chalcopyrite zinc germanium nitride | hybrid DFT (HSE06) | calculated smallest direct gap 3.073 eV; vs observed: ZnGeN2 (Pna21): band gap 3.2 eV
Mg3N2 [P63/mmc], O substituting for N (6-fold site), 1 in 28 | hybrid DFT (HSE06) | calculated widest gap near the Fermi level 2.192 eV | calculated gap between filled and empty levels 0.000 eV; vs observed: undoped Mg3N2 (anti-bixbyite, Ia-3): band gap 2.8 eV